- unmodified tungsten (110), ordered monolayer of the alkyne C12H5F17 (R-C≡CH → RCC* + ½ H2, R = 1H,1H,2H,2H-perfluorodecyl), surface density 3.54 molecules per nm², 1 in each cell: BEEF-vdW on rev-vdW-DF2 geometries (remark: not checked against measurements) ΔE_rxn per molecule (vs uncoated surface + gas, negative if favourable) -4.39 eV, Φ_bare 5.05 eV
- bare monoclinic HfO2(001) substrate, ordered monolayer of the carboxylic acid C5H10O2 (R-COOH → RCOO* + H*, R = butyl, H* on a surface anion), surface density 3.79 molecules per nm², 1 in each cell: rev-vdW-DF2 (remark: not checked against measurements; includes a rearrangement of the surface) ΔE_rxn per molecule (vs uncoated surface + gas, negative if favourable) -2.61 eV, areal reaction energy ΔE/A (uncoated surface and gas as reference, ΔE < 0 favorable) -9.9 eV/nm²